Simulation summary

Mg6RhAu3 in P21/m; DFT-r2SCAN; per-atom electron population of the occupied Rh(4d) states 9.0; band center ε_4d − E_F of occupied Rh states -2.03 eV; per-atom electron population of the occupied Au(5d) states 9.8; band center ε_5d − E_F of occupied Au states -5.12 eV
Ca7Tl3N2 in Cmmm; DFT-r2SCAN; per-atom electron population of the occupied Tl(6s) states 1.6; band center ε_6s − E_F of occupied Tl states -6.37 eV; per-atom electron population of the occupied Tl(6p) states 3.0; band center ε_6p − E_F of occupied Tl states -1.01 eV; per-atom electron population of the occupied N(2p) states 4.9; band center ε_2p − E_F of occupied N states -1.94 eV